{"formula": "InPdCa2", "sg": "#123", "case": "Cd substitutional on In (Cd_In), 1 in 8", "xc": "HSEsol", "density of states within about 0.4 eV of the Fermi energy [states/eV per atom]": 0.407}
{"formula": "Rh2O3(II)-type Al2O3", "case": "Mo substitutional on Al (Mo_Al), 6.25% Mo", "xc": "TM", "total magnetic moment per cell [Bohr magnetons]": 1}